Computed values

With DFT-HSE06, we obtain for a fourfold-coordinated vacancy adjacent to one Al dopant in polar HfO2 at Δμ(O) = −3 eV (remark: Fermi level 2 eV below the conduction edge) a formation energy of 4.00 eV.
With VASP (HSE06 single points, Freysoldt), we obtain for threefold vacancy beside Sc in ZrO2 at Δμ(O) = −3.5 eV (remark: Fermi level 2 eV below the conduction edge) a formation energy of 1.51 eV.